Computed values

| formula | space group | functional | formation enthalpy [eV per atom] |
|---|---|---|---|
| Li1 O12 Te2 V3 | P1̄, No. 2 | r2SCAN meta-GGA | -2.0 |